DFT results

polar o-phase (Pca21) ZrO₂ (011) film with 8 layers of metal ions and vacuum on both sides, [001] polar axis, 1×2 in-plane supercell, 1 extra O²⁻ on the positive surface and 1 missing from the negative surface per 76 Å²; one-shot HSE06 on r2SCAN+rVV10 orbitals and geometries (remark: not checked against measurements; the k-mesh can miss a band edge); bulk-based EA of the positively polarized surface: 1.42 eV; electron affinity from the bulk CBM at the negative polar surface: 1.65 eV
unsupported (-101) nanosheet comprising 8 cationic layers of m-Hf₀.₅Zr₀.₅O₂ (P21/c), alternating Hf and Zr planes, 2 O per surface per 35 Å² cell replaced by 2 F each; r2SCAN+rVV10 (remark: not checked against measurements; the k-mesh can miss a band edge); electron affinity from the bulk CBM, averaged over both surfaces: 4.94 eV
a free-standing (001) film of 6 cation layers cut from monoclinic (P21/c) HfO2, with 3 H2O taken up on each face per 26 Å² cell; HSE06 on r2SCAN+rVV10 geometries (remark: not checked against measurements; some molecules are loosely bound and turn easily; sensitive to the arrangement of H; the k-mesh can miss a band edge); electron affinity from the bulk CBM, averaged over both surfaces: 2.09 eV